Computed values

monoclinic MgSnO2 (P21/m, #11), ε_[010] = +1%, uniaxial by LAK -> volume per atom 17.0 Å³/atom